Computed values

Calculations on TaWB2 (P2_1/m, No. 11) with r2SCAN yield a shear modulus of elasticity of 216 GPa and a Young's modulus of 532 GPa.

Calculations on Sc9Sb3N8 (P-3m1, No. 164) with PBEsol yield a calculated bandgap energy of 0.0 eV.